Simulation summary

| Compound | Space group | Theory | States at the Fermi level [per eV per atom] |
|---|---|---|---|
| Ca2Ir7Al12 | P-6 | r2SCAN | 0.33 |
| YRuGa4 | P21/m, monoclinic | r2SCAN | 0.36 |